Simulation summary

crystal & symmetry & case & method & remark & result \\
\hline
MgGa₂GeN₄ & I4̄2m & - & HSE06 with spin-orbit coupling where it matters, at 300 K & - & HSE06 electron DOS mass 0.22 m0 \\
Cu₂ZnGeTe₂S₂ & C2 & - & r²SCAN+rVV10 & - & calculated band-gap energy 0.42 eV \\
monazite-type SrSeO₄ & - & - & HSE06 hybrid DFT & - & net magnetic moment μ 0.00 Bohr magnetons per atom \\
YZrN2 & R-3m & (10-14) surface & the study of a molecule's splitting in DFT (r²SCAN, on a path from the gas that only a learned potential relaxed) & on (10−14) & r2SCAN activation energy for H₂O dissociation from the gas phase 0.00 eV \\